wurtzite AlN (P63mc), Ca on Al's site next to Si on Al's site, charge +1, spin 1/2, about C1 symmetry, nucleus: Al with 4 N at 1.86 to 1.90 Å, 1.9 Å from the atom with the most spin, the lower in isotropic coupling's size of 2 such; PBEsol on HSE06 geometries; ²⁷Al CQ 5.12 MHz; integrated spin magnetization in the atom's Voronoi volume -0.001 electrons
sapphire (Al2O3), gallium-copper pair (Ga_Al–Cu_i), charge 0, spin 1/2, about C3 symmetry, nucleus: Al with 6 O at 1.85 to 2.00 Å, 2.79 Å from the atom with the most spin, mean of 3 alike; HSE06 hybrid DFT (remark: this charge is never the stable one); ²⁷Al CQ -3.91 MHz; electric field gradient asymmetry parameter 0.54; integrated spin magnetization in the atom's Voronoi volume -0.001 electrons; site-projected net spin of p character (PAW sphere) -0.001 electrons